DFT results

compound & space group & theory & remark & formation energy [eV per atom] \\
\hline
La2Zn2In & P4/mbm & N12 & doubtful: it includes the strain energy of another functional's geometry & -0.4 \\
Ga4 S7 Sn1 & Pc & DFT (PBEsol) & - & -0.7 \\